Computed values

Calculations on MoPd3Pt4 (space group I4/mmm) with r2SCAN meta-GGA yield an average interband contribution to Im(ε) in the 800–2500 nm range of 85.